Calculated properties

DFT-PBEsol predicts that the (1 0 0) surface plane of Si$_3$C (Pmn2$_1$, #31) (10.0 Å film) has an EA of 4.42 eV.